[GFN1-xTB (tight binding)] PdNi₃Si₄ (No. 6), (001) plane strained biaxially by -3% (remark: doubtful: it relaxed to a cell whose proportions differ from the given one's by over 8%): energy relative to the unstrained cell = 9.631 meV/atom, mean in-plane stress, positive in tension = -3.379 GPa